ωB97X-D3(BJ) gives the reactant complex of the gas-phase protolysis WHCp2I + HI → WCp2I2 + H2 (singlet) a length of the W–H bond that is cleaved in the reaction of 1.70 Å, a Mayer bond order (MBO) of the W–H bond cleaved during the reaction of 0.82, a length of the H–I bond that is cleaved in the reaction of 1.64 Å, a Mayer bond order (MBO) of the H–I bond cleaved during the reaction of 0.87, a W-I bond distance (bond that forms during the reaction) of 4.40 Å and a tungsten-iodine bond order from Mayer analysis for the bond that the reaction forms of 0.06.